First-principles data

1. Mo2RuCo (P4/mmm): r²SCAN+rVV10 mean density of states in a window of roughly ±0.2 eV centred on EF 0.818 states/eV per atom, average Fermi velocity 5.313 10⁵ m/s